Task: estimate the PBEsol result for Nb3Ga2 (P4/mbm).
Answer: mean density of states in a window of roughly ±0.4 eV centred on E_F 0.421 states/eV per atom

Task: estimate the r2SCAN+D3(BJ) result for a neutral antimony vacancy (site 2 of 3) in BiSb3Te6 (Cm) (30-atom supercell, referenced to the pure elements).
Answer: defect formation enthalpy ΔH_f 2.0 eV

Task: estimate the PBEsol result for ZnCuSi2O6 (Cm).
Answer: mean bond length at the Zn site for 4-fold coordination 2.026 angstrom and mean bond length at the Cu site for 4-fold coordination 2.088 angstrom

Q: What does PBE give for the (010) surface of WMo (Cmmm) (9.0 Å film)?
A: The mean density of states in a window of roughly ±0.2 eV centred on E_F is 0.902 states/eV per atom.